Calculated properties

crystal & space group & functional & B0 [GPa] \\
\hline
RhCu6Ag2 intermetallic & Imm2, orthorhombic & PBEsol & 164 \\
Cd2Zn4S2TeSe3 & Cm, monoclinic & Stillinger-Weber (force field) & 70 \\
Y6AsP4Bi & C2/m, monoclinic & PET-OMAD-S (machine-learned potential) & 82 \\
Hf2Zn2Ga intermetallic & Cmmm, orthorhombic & PET-MAD-S 1.6 (machine-learned potential) & 113 \\
Cu3SbS4 & P-43m, cubic & PBEsol & 82 \\
hafnium iron cobalt nitride Hf6FeCo2N6 & Fmmm, orthorhombic & PET-OMat-S (machine-learned potential) & 239 \\
cesium sodium telluride Cs7NaTe8 & Cm, monoclinic & PET-OMat-S+D3(BJ) (machine-learned potential) & 13 \\
MgBeZn2Te4 & Pm & PBEsol & 48 \\